DFT results

monoclinic Mo2 Se4 Te2 W1 in No. 8, nanosheet, 2 layers thick by TASK (remark: doubtful) -> E_vac − E_VBM 5.4 eV